Simulation summary

| crystal | case | theory | remark | ε(+4/+3) − E$_{VBM}$, a-InGaZnO$_4$ [eV] | ε(+3/0) − E$_{VBM}$, a-InGaZnO$_4$ [eV] |
|---|---|---|---|---|---|
| nitrogen on oxygen's site with extra fluorine near the interface of amorphous SiO$_2$ on amorphous InGaZnO$_4$, model 2 | d$_{int}$ = 1.5 Å (in a-InGaZnO$_4$, from interface #1) | HSE | one site in one model; the glass itself may hold the carrier; the defect moves or rebonds away from this site; includes a wider rearrangement of the stack; an unsure charge correction; its depth differs with its charge; this method missed its lab check | 1.80 | 1.89 |